HSE06 (partly with r2SCAN force constants) + T-matrix and Boltzmann transport run on 4H-SiC, Sn at the C position, 4H polytype, hexagonal (h) C site, charge +1, 1 unpaired electron, no free-carrier scattering, 1e20 defects/cm³ (remark: the same calculation in r2SCAN missed its lab check on dopants that give free carriers; the defect's scattering is probably a little low; leaves out scattering by the defect's spin or reorientation; rough, as its electronic state depends on the k-points) finished: ⟨τph-def⁻¹⟩ at 2 THz = 3.9 ns⁻¹, ⟨τph-def⁻¹⟩ at 3 THz = 99 ns⁻¹, ⟨τph-def⁻¹⟩ at 4 THz = 550 ns⁻¹, ⟨τph-def⁻¹⟩ at 6 THz = 170 ns⁻¹, ⟨τph-def⁻¹⟩ at 8 THz = 200 ns⁻¹, ⟨τph-def⁻¹⟩ at 12 THz = 140 ns⁻¹